{"compound": "TiSi", "space_group": "Pnma", "system": "Bi migration by the vacancy mechanism, on Si's site, paired with a vacancy of Si, axes b < c < a", "method": "PBEsol on r2SCAN geometries", "remark": "not checked against measurements; an upper bound; activation energies built on it missed their lab check", "migration barrier (along [010]) [eV]": 3.82, "upper bound on the migration barrier (in all three dimensions) [eV]": 4.43, "top of the highest hop in which the guest moves (above the lowest guest-vacancy pair) [eV]": 0.33}
{"compound": "alpha-Al2O3", "space_group": "R-3c", "system": "K-for-Al substitution (K_Al)", "method": "HSE06", "remark": "the host's gap may be too narrow", "transition level above valence band (+2/+1) [eV]": 0.32, "transition level below conduction band (+2/+1) [eV]": 7.80, "transition level above valence band (+1/0) [eV]": 1.49, "transition level below conduction band (+1/0) [eV]": 6.63, "transition level above valence band (0/-1) [eV]": 1.77, "transition level below conduction band (0/-1) [eV]": 6.35}
{"compound": "single Sn interstitial in H-free a-SiOC containing 9% C", "system": "q = +1, EF = Eg/2 above the VBM, average of the lowest-energy sites of all cells", "method": "r2SCAN", "remark": "not checked against measurements; the glass is a bond-switching model; the glass settled further in some cells", "solution energy (against bulk Sn) [eV]": 2.20, "solution energy (against a free Sn atom) [eV]": -0.93}
{"compound": "the reaction N(CH3)2* → CH3NCH2* + H* on Al-terminated NiAl(100)", "method": "harmonic transition-state theory on optB88-vdW//rev-vdW-DF2", "remark": "the same calculation in rev-vdW-DF2 missed its lab check on barriers; the barrier may be too low, as DFT didn't follow the whole path", "log10 of the forward rate constant in s⁻¹ (200 °C)": 5.8, "log10 of the forward rate constant in s⁻¹ (300 °C)": 7.1, "log10 of the forward rate constant in s⁻¹ (400 °C)": 8.1, "log10 of the backward rate constant in s⁻¹ (300 °C, per site at unit coverages)": 1.2}
{"compound": "wurtzite AlN", "system": "O-Si pair (O_N–Si_Al), charge +1, spin 1/2, about Cs symmetry, nucleus: Al with 4 N at 1.87 to 1.90 Å, 6.38 Å from the atom with the most spin, mean of 2 alike", "method": "HSE06", "remark": "this charge is never the stable one; rough, as it's sensitive to the k-mesh; the isotropic part lacks core polarization", "isotropic ²⁷Al hyperfine coupling a [MHz]": 5.72, "axial ²⁷Al hyperfine coupling b (A∥ = a + 2b) [MHz]": -0.13}
{"compound": "bare β-Ga2O3(010)", "system": "surface Ga atom (bonded to 3 O, and to Cl of the adsorbate; 0.1 Å below the adsorbate-free surface's top heavy atom; one of 4 alike) beside reacted SiCl4 (split into Cl2Si (on O) and 2 × Cl (on Ga)), coverage 0.73 per nm²", "method": "r2SCAN ΔSCF on r2SCAN+rVV10 geometries", "remark": "its lab check passed, but had no case like this; the surface is metastable, as it has a lower form; other products may be lower", "core-level Ga 2p3/2 binding-energy shift (relative to the substrate's own line) [eV]": 0.42, "initial-state part of the Ga 2p3/2 shift (relative to the substrate's own line) [eV]": 0.48, "final-state (screening) part of the Ga 2p3/2 shift (relative to the substrate's own line) [eV]": -0.06}
{"compound": "reaction Si(SiH3)F2-SiH3 + H2O (Si-Si cleavage, aqueous, Si cluster model)", "system": "neat H₂O, associative path, 6 added explicit H₂O", "method": "ωB97M-V/C-PCM//B3LYP-D4", "remark": "this method missed its lab check; the change with temperature is unreliable", "log10 of the Eyring rate per bond in s⁻¹ (80 °C, in pure water)": -0.3, "log10 of the Eyring rate per bond in s⁻¹ (160 °C, in pure water)": 0.4}
{"compound": "clean (111) surface of nickel", "system": "surface Ni atom (bonded to 9 Ni, and to Mo of the adsorbate; 0.1 Å below the adsorbate-free surface's top heavy atom) beside reacted MoO2Cl2 (split into ClMoO2 (on Ni) and Cl (on Ni)), coverage 1.20 × 10¹⁴ cm⁻²", "method": "RPBE ΔSCF on r2SCAN+rVV10 geometries", "remark": "its lab check passed, but had no case like this; its calibration, in a metal, may not carry over; other products may be lower; about the mean of a spin-split line", "core-level Ni 2p3/2 binding energy (from the Fermi level, calibrated to one measured line) [eV]": 852.69}
{"compound": "yttrium aluminum garnet (Al5Y3O12)", "system": "Re-for-Al substitution (Re_Al), at the 16a Wyckoff position with 6 O nearest neighbours, average distance 1.92 Å", "method": "DD-RSH-CAM", "distance from the Re atom to its nearest neighbour, O (charge +1) [Å]": 2.00, "displacement of the Re atom from the lattice site (charge +1) [Å]": 0.00, "distance from the Re atom to its nearest neighbour, O (charge 0) [Å]": 2.03, "displacement of the Re atom from the lattice site (charge 0) [Å]": 0.00, "distance from the Re atom to its nearest neighbour, O (charge -2) [Å]": 2.12, "displacement of the Re atom from the lattice site (charge -2) [Å]": 0.35}
{"compound": "Ru(C6H6)(chd) adsorbed on Al-terminated RuAl(100) precovered with 6.2 CH3 per nm²", "system": "1.61 nm² cell, chd: 1,3-cyclohexadiene", "method": "rev-vdW-DF2", "net Bader charge on the adsorbate [e]": 0.00, "work function change on adsorption [eV]": -0.88, "highest harmonic wavenumber of the adsorbate [cm-1]": 3109}
{"compound": "C substituting for Si at the coincidence interface of tetragonal MoSi2(110) with N-terminated wurtzite AlN(000-1)", "system": "one solute atom per 0.71 nm², matched at 4:9 surface cells, rotated by 0.1°, AlN strained by -2.8% and -3.1%", "method": "r2SCAN", "remark": "not checked against measurements; an idealized interface, with no sites tried inside the AlN; the solute relaxes over 1 Å off that site", "segregation energy from a substitutional site in bulk MoSi2 (negative if bound) (most stable site) [eV]": -1.69}
{"compound": "bare Al(111)", "system": "ordered monolayer of the amine C18H39N (R-NH2 → RNH2*, R = octadecyl)", "method": "r2SCAN+rVV10 on rev-vdW-DF2 geometries", "remark": "not checked against measurements; a thicker slab binds a little more weakly; a small difference, which magnifies errors", "reaction energy per added molecule (on going from 3.63 to 4.15 per nm², negative if favourable) [eV]": -1.8, "reaction energy per added molecule (on going from 4.15 to 4.84 per nm², negative if favourable) [eV]": -1.5}
{"compound": "decomposition of surface-bound CH3OH to surface-bound CH3O and H on Ru(0001) with 9.8 coadsorbed CO per nm²", "system": "simulation cell of 1.02 nm² in the surface plane", "method": "optB88-vdW//rev-vdW-DF2", "remark": "the same calculation in rev-vdW-DF2 missed its lab check on clean surfaces' barriers; the barrier may be too high, as the path starts above the reactants' lowest state; any barrier to entering the layer is left out", "energy of the transition state relative to the gas-phase reactant [eV]": 0.02}
{"compound": "the reaction H2O* → OH* + H* on Mo(110) precovered with 2.9 (CH3)3CN per nm²", "system": "1.75 nm² cell", "method": "harmonic transition-state theory on r2SCAN+rVV10//rev-vdW-DF2", "remark": "the same calculation in rev-vdW-DF2 missed its lab check on clean surfaces' barriers", "log10 of the forward rate constant in s⁻¹ (200 °C)": 10.7, "log10 of the forward rate constant in s⁻¹ (300 °C)": 11.0, "log10 of the forward rate constant in s⁻¹ (400 °C)": 11.2, "log10 of the backward rate constant in s⁻¹ (300 °C, per site at unit coverages)": -4.4}
{"compound": "(111) face of bare rhodium", "system": "ordered monolayer of the carboxylic acid C7HF5O2 (R-COOH → RCOO* + ½ H2, R = pentafluorophenyl)", "method": "BEEF-vdW on rev-vdW-DF2 geometries", "remark": "not checked against measurements; a small difference, which magnifies errors", "reaction energy per added molecule (on going from 2.68 to 3.22 per nm², negative if favourable) [eV]": -1.3, "reaction energy per added molecule (on going from 3.22 to 4.02 per nm², negative if favourable) [eV]": -1.9}
{"compound": "gaseous BMe2(NC4H8)", "system": "name: dimethyl(pyrrolidino)borane", "method": "ωB97M-V//ωB97X-D3(BJ)", "remark": "not checked against measurements", "adiabatic ionization energy [eV]": 8.17}
{"compound": "N dangling bond (backed by two Si) near the interface of Si3N4 on Si(001)", "system": "0.6 Å from interface 1 on the Si side", "method": "HISS", "remark": "one site in one model; shallow levels aren't counted", "stable charge with the Fermi level at the VBM of Si [e]": 0.00, "stable charge with the Fermi level at the CBM of Si [e]": -1}
{"compound": "amorphous Ga-Zn-O with Ga:Zn = 5:1", "system": "Ga atom (neighbours O at 1.85, 1.85, 1.86 and 1.92 Å; nearest metal Ga at 2.81 Å; 1.89 Å from the defect) at an O vacancy (charge +2; the missing O was bonded to 3 Ga; nearest metals Ga at 1.9 Å, Ga at 2.6 Å, Ga at 2.8 Å, Ga at 3.0 Å and Ga at 3.0 Å)", "method": "LAK on r2SCAN geometries", "remark": "such values missed their lab check; a learned potential made the glass; includes a lasting rearrangement of the glass", "quadrupole coupling C_Q of ⁷¹Ga [MHz]": 23.1, "field-gradient asymmetry η": 0.70}
{"compound": "monoclinic HfO2", "space_group": "P2_1/c", "system": "W interstitial (W_i), charge 0, atom: O with 3 Hf at 2.13 to 2.17 Å and 1 W at 2.17 Å, 2.2 Å from the defect", "method": "r2SCAN", "remark": "the ground state's spin is unsure", "Bader charge of O (ground state) [e]": -1.29, "change in the Bader charge of O (from the perfect crystal) [e]": 0.00}
{"compound": "alpha-quartz SiO2", "space_group": "P3_221", "system": "Ge-Li pair (Ge_Si–Li_i), most favourable atomic arrangement for each defect charge", "method": "r2SCAN", "remark": "not checked against measurements", "lowest principal value of the elastic dipole (positive if it expands the crystal) (charge +1, Fermi level at the valence band top) [eV]": 0.3, "middle principal value of the elastic dipole (positive if it expands the crystal) (charge +1, Fermi level at the valence band top) [eV]": 1.3, "highest principal value of the elastic dipole (positive if it expands the crystal) (charge +1, Fermi level at the valence band top) [eV]": 3.2}
{"compound": "amorphous 5:1:3 indium-gallium-zinc oxide", "system": "O atom (bonded to 3 In and 1 Zn; to 2 In and 1 Zn without the defect; 2.75 Å from the defect) at an O vacancy with one H 3.7 Å away (charge +1; as H on metal; the missing O was bonded to 3 In and 1 Zn; the metals nearest to the vacant site are Zn at 1.6 Å, In at 2.1 Å, In at 2.6 Å, Zn at 3.0 Å and In at 3.0 Å)", "method": "r2SCAN", "remark": "not checked against measurements; a learned potential made the glass; without the cell's charged background, about 0.2 eV higher per unit of positive charge; with the core hole its sign may differ", "initial-state O 1s binding-energy shift (relative to its element's mean in the defect-free film) [eV]": 0.51, "initial-state O 1s binding-energy shift (relative to the same atom without the defect) [eV]": 0.58}
{"compound": "amorphous In-Ga-O with In:Ga = 1:5", "system": "Ga atom (with a share of the trapped electrons; neighbours O at 1.82, 1.88 and 1.94 Å; nearest metal Ga at 2.48 Å; 1.45 Å from the defect) at an O vacancy (charge 0; the missing O was bonded to 3 Ga; nearest metals Ga at 1.5 Å, Ga at 1.5 Å, Ga at 3.4 Å, Ga at 3.7 Å and Ga at 3.7 Å)", "method": "LAK ΔSCF on r2SCAN geometries", "remark": "not checked against measurements; a learned potential made the glass; includes a lasting rearrangement of the glass", "core-level Ga 2p binding-energy shift (relative to its element's mean in the defect-free film) [eV]": -0.97}
{"compound": "single Mn adatom on the bare wurtzite ZnO(10-10) surface", "method": "transition-state theory on rev-vdW-DF2 with r2SCAN+rVV10's prefactor", "remark": "the same calculation in r2SCAN+rVV10 missed its lab check on barriers; the adatom is metastable, as it's lower once it enters or rearranges the surface", "rate per path of hopping in the easiest direction (25 °C) [s⁻¹]": 1.5e+08, "rate per path of hopping in the easiest direction (100 °C) [s⁻¹]": 1.1e+09, "rate per path of hopping in the easiest direction (250 °C) [s⁻¹]": 1.2e+10, "rate per path of hopping in the easiest direction (400 °C) [s⁻¹]": 4.3e+10}
{"compound": "POF3 adsorbed on the Pt (111) facet", "method": "detailed balance with unit sticking on optB88-vdW//rev-vdW-DF2", "remark": "the same calculation in rev-vdW-DF2 missed its lab check on binding energies", "log10 of the desorption rate constant in s⁻¹ (200 °C)": 11.9, "log10 of the desorption rate constant in s⁻¹ (300 °C)": 12.4, "log10 of the desorption rate constant in s⁻¹ (400 °C)": 12.7}
{"compound": "6-atom Sn cluster on CH3-terminated Si(111), with one CH3 per top-layer Si atom", "system": "no chemical reaction with the support", "method": "rev-vdW-DF2", "remark": "the same calculation in r2SCAN+rVV10 missed its lab check", "energy of the heaped or upright form less the flat-lying form [eV]": -1.32}
{"compound": "breaking of the silicon–silicon bond in SiF3-SiH3 (a molecular model of silicon) by the F⁻ anion with the NH4⁺ cation in water", "system": "with 3 extra water molecules treated explicitly, 1 mol L⁻¹ preassembled etchant, via an associative pathway", "method": "r2SCAN-D4/SMD//B3LYP-D4", "remark": "this method missed its lab check", "Gibbs energy of the reactant complex relative to the separated reactants (25 °C) [kJ/mol]": 26.7, "Gibbs energy of the first intermediate relative to the separated reactants (adduct, 25 °C) [kJ/mol]": -26.4, "Gibbs energy of the second transition state relative to the separated reactants (Si-O forms, 25 °C) [kJ/mol]": -0.2, "Gibbs energy of the second intermediate relative to the separated reactants (adduct, 25 °C) [kJ/mol]": -5.7, "Gibbs energy of the third transition state relative to the separated reactants (Si-Si breaks, 25 °C) [kJ/mol]": 50.5, "Gibbs energy of the third intermediate relative to the separated reactants (with the bond broken and a new group on the center, 25 °C) [kJ/mol]": 29.3}
{"compound": "amorphous In-Zn-O with In:Zn = 5:1", "system": "O atom (bonded to 3 In at 2.05 to 2.11 Å), quenched, defect-free, sample ID 7", "method": "r2SCAN with semicore states", "remark": "such values missed their lab check; a learned potential made the glass", "quadrupole coupling C_Q of ¹⁷O [MHz]": 5.55}
{"compound": "aqueous [Ce(H3SiO4)2(H2O)6]⁺", "system": "square antiprismatic, doublet, ligand bound by 2 O, protonated at O ×6; ligand, in any protonation state: silicate", "method": "ωB97M-V/SMD//B3LYP-D4 with 12 explicit outer waters", "total intrinsic atomic orbital charge on the outer waters [e]": 0.41}
{"compound": "heterostructure of monolayer WS2 on polar monolayer α-In2Se3", "system": "(√7×√7)R19° on (2×2) supercells, strain on the polar layer, polarization reversed from away from WS2 to toward WS2", "method": "rev-vdW-DF2 with spin-orbit coupling", "remark": "not checked against measurements; rough, as the gap is nearly or fully closed", "change in the conduction band offset (WS2's edge minus the polar layer's) [eV]": -0.927, "change in the mean electrostatic potential at WS2's atoms relative to the polar layer's [V]": 0.925}
{"compound": "amorphous Ga-Zn oxide (Ga:Zn = 1:1)", "system": "random atom, defect-free", "method": "HSE06 ΔSCF on r2SCAN geometries", "remark": "not checked against measurements; a learned potential made the glass", "scatter (1σ) of the core-level Zn 2p binding-energy shift (over 16 sites) [eV]": 0.43, "core-level Zn 2p binding-energy shift (relative to its element's mean in the defect-free film, mean over the 11 sites where it's bonded to 4 O) [eV]": 0.12, "core-level Zn 2p binding-energy shift (relative to its element's mean in the defect-free film, mean over the 3 sites where it's bonded to 5 O) [eV]": -0.18}
{"compound": "TiSi2(131) surface step SiBr2I(ad) → SiBrI(ad) + Br(ad) (Strukturbericht C54, Si/Ti-terminated, cell edges a < b < c)", "method": "rev-vdW-DF2", "Si-Br distance in the transition state (breaking bond) [Å]": 2.90, "magnitude of the transition state's imaginary frequency (rigid slab) [cm-1]": 72, "net Bader charge on the adsorbate in the transition state [e]": -0.84, "zero-point correction to the forward barrier [eV]": -0.01}
{"compound": "Ta4N3", "space_group": "I4/mmm", "system": "Ni-for-Ta substitution (Ni_Ta), rocksalt superstructure with ordered vacancies, minimum over the inequivalent sites", "method": "RPBE on r2SCAN geometries", "remark": "not checked against measurements", "solution energy (against bulk Ni and bulk Ta) [eV]": 1.21}